We ran r²SCAN on an O atom (bonded to 3 In; 3.23 Å from the defect) at an O vacancy holding one H (charge -1; as H on metal; the missing O was bonded to 4 In; nearest metals In at 1.7 Å, In at 1.9 Å, In at 2.6 Å, In at 2.6 Å and In at 4.0 Å) in amorphous oxide with a metal composition of In:Ga:Zn = 10:1:1 (remark: such values missed their lab check; a learned potential made the glass; it may ionize in a larger cell; metals trap two of the electrons, and in HSE06 such forms are almost never as stable as charge +1) and found that its oxygen-17 quadrupolar coupling C_Q is 5.47 MHz and its EFG asymmetry parameter η is 0.36.
When an ordered monolayer of the alcohol C8H18O (R-OH → RO* + ½ H2, R = octyl) on clean silver (111) surface (3.97 molecules/nm², 2 per cell) is calculated with rev-vdW-DF2 (remark: this kind of calculation missed its lab check; such changes were mostly too negative), the work function shift relative to the uncoated surface is -0.79 eV.
When the reaction O-H* + O-La(OH)2* → (O)2La(OH)* + H2O (condensation; following O-H* + LaCp3 → O-La(C5H5)2* + CpH and then O-La(C5H5)2* + H2O → O-La(C5H5)(OH)* + CpH and then O-La(C5H5)(OH)* + H2O → O-La(OH)2* + CpH; the grafted La is bonded to one O and two OH of the surface) on hydroxylated α-phase Al$_{2}$O$_{3}$(0001) at 15.3 bridging OH per nm² (computational cell spanning 1.37 nm^2) is calculated with HSE06-D3(BJ)//r2SCAN+rVV10 (remark: not checked against measurements), the reaction energy to the separated products is 1.53 eV, the ΔE$_{rxn}$ to the separated products at the best site found is 1.25 eV, the reaction energy to the bound products, pre-desorption is 0.52 eV and the ΔE for desorption of the volatile product is 1.01 eV.
When a substrate-free layer, 1.09 nm thick, parallel to the (112) plane of NbP (space group I4$_{1}$md, No. 109) (thickness: 10 atomic layers, termination: asymmetric (Nb on top), adsorbate: F (ordered, top side only), coverage: 3.4 atoms/nm²) is calculated with RPBE on rescaled r2SCAN geometries (remark: not checked against measurements), the surface binding energy per adsorbed F atom with respect to ½ F$_{2}$ (negative if favourable, not ZPE-corrected) is -4.39 eV.
We ran r2SCAN+rVV10 on tetragonal (P42/nmc) Hf0.5Zr0.5O2 with Sr on 3.12% of the cation sites and W on 3.12% of the cation sites (stress-free, one quasi-random Hf15Zr15SrWO64 cell) (remark: not checked against measurements) and found that its shortest cell edge in the pseudocubic setting is 5.078 angstrom, its middle pseudocubic lattice parameter is 5.092 angstrom and its long-axis lattice parameter of the pseudocubic cell is 5.204 angstrom.
When an O atom (bonded to 4 In; 3.55 Å from the defect) at interstitial H (charge -1; as a hydroxyl; nearest metals In at 2.3 Å, In at 2.7 Å, In at 2.7 Å, In at 2.8 Å and In at 3.1 Å) in a-In$_{2}$O$_{3}$ is calculated with HSE06 on r2SCAN geometries (remark: such values missed their lab check; a learned potential made the glass; it may ionize in a larger cell; metals trap two of the electrons, and in HSE06 such forms are almost never as stable as charge +1; includes a lasting rearrangement of the glass), the oxygen-17 quadrupolar coupling C_Q is -2.48 MHz.
When the recoil ejection of O from the surface of clean m-HfO$_{2}$(-111) (momentum imparted along the outward normal to O lying 1.94 Å below the uppermost atom and held to the surface by 4 O-Hf bonds, 1.31 nm² surface cell at 0 K) is calculated with PBEsol on r2SCAN geometries (remark: not checked against measurements), the energy to remove a neutral O atom to infinity without relaxation is 9.79 eV.
We ran r²SCAN on an O atom (neighbours Ga at 1.93 Å (which has 4 O), Zn at 1.94 Å (4 O), Ga at 2.00 Å (3 O), Zn at 2.07 Å (4 O); 1.7 Å from the defect) at an O vacancy (charge 0; the missing O was bonded to 2 Ga and 1 Zn; nearest metals Ga at 1.4 Å, Zn at 1.8 Å, Ga at 2.0 Å, Zn at 3.1 Å and Zn at 3.2 Å) in gallium zinc oxide (amorphous, 1 Ga per 1 Zn) (remark: such values missed their lab check; a learned potential made the glass) and found that its oxygen-17 quadrupolar coupling C_Q is -1.46 MHz and its EFG asymmetry parameter η is 0.66.